Crystal & Space group & Case & Functional & Remark & Result \\
\hline
Mg3Cd2ZnSe6 & P-4m2 & - & hybrid DFT (HSE06) & - & electron effective mass m* 0.17 m0 \\
MnPt9Au2 & P4/mmm, no. 123 & (100) plane strained biaxially by +1.5%, remaining dimensions unchanged & DFT (r2SCAN) & - & magnetic moment per atom 0.46 μ_B/atom \\
BaHSeBr & P6_3mc, no. 186 & - & AM05 & - & C13 9.96 GPa; C33 15.85 GPa; C44 9.50 GPa; polycrystalline Poisson's ratio ν (Hill average) 0.362 \\
IrRhSi2 & P21/m & -0.5% biaxial strain in the (010) plane & AM05 & doubtful: the average over energy may be far from the value at the Fermi level itself, and can even change the other way & electronic density of states near the Fermi level (within about 0.2 eV) 0.363 states/eV per atom \\
PtNi2CuRu4 & P4mm & - & DFT (r2SCAN) & - & volumetric mass density 12.65 g/cm³; average nearest-neighbor distance ⟨d_NN⟩ 2.578 Å; lattice constant a 2.632 Å; length of lattice vector c 14.78 Å; average first-shell bond length around the Ru site 2.750 Å \\
Ta4Se3S5 & Cm & Cm order with 58% unlike pairs & DFT-LDA & doubtful: it includes the strain energy of another functional's geometry & formation energy per atom -1.05 eV atom⁻¹ \\
Mn3N & P-6m2 & - & MACE-MPA-0 (machine-learned potential) & - & cell volume per atom 9.9 Å^3/atom \\
Nb6GaBi & Pm-3 & - & DFT (PBEsol) & - & formation energy per atom -0.10 eV atom⁻¹ \\
Ag2ZnF4 & Aem2, no. 39 & - & PET-MAD-S 1.6 (machine-learned potential) & without LO-TO splitting & maximum zone-center phonon frequency (no LO-TO splitting) 522 1/cm \\
Ru2AgCu3 & Amm2 & - & AM05 & - & electronic density of states near the Fermi level (within about 0.2 eV) 1.139 states/eV per atom \\
Ne & P63/mmc & - & DFT-LDA & - & cell volume per atom 14.1 Å^3/atom \\
C6H18Cr2N12 & R-3, no. 148 & ε_[1-100] = +1.6%, uniaxial & r²SCAN0 & - & magnetic moment per atom 0.16 μ_B/atom \\
InAl5N6 & P3m1, no. 156 & ε_biax = -3% in the (0001) plane & DFT (r2SCAN) & doubtful & E(ε) − E(0) 29.35 meV/atom \\
Ca4AsS2Cl & I4/mmm & - & hybrid DFT (HSE06) & - & lattice constant a 5.778 Å; length of lattice vector c 11.75 Å; volumetric mass density 2.834 g/cm³; average nearest-neighbor distance ⟨d_NN⟩ 2.863 Å \\
LiNiO2 & C2/c & - & DFT (PBEsol) & - & magnetic moment per atom 0.25 μ_B/atom \\
Zr5Zn2Al & I4/mmm, no. 139 & - & PET-MAD-S 1.6 (machine-learned potential) & - & bulk modulus B_0 82 GPa \\